Calculated properties

According to GGA-PBEsol, monoclinic Al4SiO8(001) (C2/m) (22.1 Å thick film) has a mean distance to the nearest neighbour of 1.776 Å, a distance between the film's outermost nuclei of 21.55 Å and a shortest distance between two atoms of 1.731 Å.